{"compound": "zinc-blende SiC", "system": "Fe_Si defect, charge state q = 0", "method": "r²SCAN", "Fe-C bond length (4 nearest C atoms) [angstrom]": 1.90, "harmonic iron–carbon stretch constant for the 4 closest carbon atoms [eV/Å²]": 9.5}